Boltzmann equation in PET-MAD, on a structure that the potential relaxed and DFT didn't predicts that monoclinic BeSi2O5 (P2/c, No. 13) (temperature: 600) has a relative coherence contribution to the lattice thermal conductivity at 600 K (BTE, machine-learned potential) of 38.77 %, a 4ph share of the total scattering rate of heat-carrying phonons at 600 K (phonon BTE with an ML potential) of 23.7 %, a phonon mean free path at which the normalized cumulative κ_L reaches 0.5 (BTE with an MLFF, T = 600 K) of 2.7 nm, a MLIP lattice thermal conductivity in the a direction at 600 K from the phonon BTE of 3.42 W m⁻¹ K⁻¹, a MLIP-based phonon thermal conductivity in the b direction at 600 K from Boltzmann transport theory of 3.84 W m⁻¹ K⁻¹ and a c-axis phonon thermal conductivity κ_ph at T = 600 K (Boltzmann transport equation, MLFF) of 2.95 W m⁻¹ K⁻¹. Boltzmann equation in PET-MAD, on a structure that the potential relaxed and DFT didn't predicts that rhombohedral Ba2CaAl2O6 (R-3m, No. 166) (temperature: 600) has a relative coherence contribution to the lattice thermal conductivity at 600 K (BTE, machine-learned potential) of 48.00 %, a 4ph share of the total scattering rate of heat-carrying phonons at 600 K (phonon BTE with an ML potential) of 13.0 %, a phonon mean free path at which the normalized cumulative κ_L reaches 0.5 (BTE with an MLFF, T = 600 K) of 11.5 nm, a MLIP lattice thermal conductivity in the a direction at 600 K from the phonon BTE of 1.40 W m⁻¹ K⁻¹, a MLIP-based phonon thermal conductivity in the b direction at 600 K from Boltzmann transport theory of 1.40 W m⁻¹ K⁻¹ and a c-axis phonon thermal conductivity κ_ph at T = 600 K (Boltzmann transport equation, MLFF) of 1.13 W m⁻¹ K⁻¹. Boltzmann equation in PET-MAD, on a structure that the potential relaxed and DFT didn't predicts that andalusite (Al2SiO5) (temperature: 600) has a relative coherence contribution to the lattice thermal conductivity at 600 K (BTE, machine-learned potential) of 23.20 %, a 4ph share of the total scattering rate of heat-carrying phonons at 600 K (phonon BTE with an ML potential) of 9.4 %, a phonon mean free path at which the normalized cumulative κ_L reaches 0.5 (BTE with an MLFF, T = 600 K) of 16.1 nm, a MLIP lattice thermal conductivity in the a direction at 600 K from the phonon BTE of 3.87 W m⁻¹ K⁻¹, a MLIP-based phonon thermal conductivity in the b direction at 600 K from Boltzmann transport theory of 6.32 W m⁻¹ K⁻¹ and a c-axis phonon thermal conductivity κ_ph at T = 600 K (Boltzmann transport equation, MLFF) of 5.34 W m⁻¹ K⁻¹. Boltzmann equation in PET-MAD, on a structure that the potential relaxed and DFT didn't predicts that monoclinic lanthanum niobate (LaNbO4) (C2/c, No. 15) (temperature: 600) has a relative coherence contribution to the lattice thermal conductivity at 600 K (BTE, machine-learned potential) of 30.98 %, a 4ph share of the total scattering rate of heat-carrying phonons at 600 K (phonon BTE with an ML potential) of 19.8 %, a phonon mean free path at which the normalized cumulative κ_L reaches 0.5 (BTE with an MLFF, T = 600 K) of 2.7 nm, a MLIP lattice thermal conductivity in the a direction at 600 K from the phonon BTE of 2.12 W m⁻¹ K⁻¹, a MLIP-based phonon thermal conductivity in the b direction at 600 K from Boltzmann transport theory of 1.51 W m⁻¹ K⁻¹ and a c-axis phonon thermal conductivity κ_ph at T = 600 K (Boltzmann transport equation, MLFF) of 2.08 W m⁻¹ K⁻¹.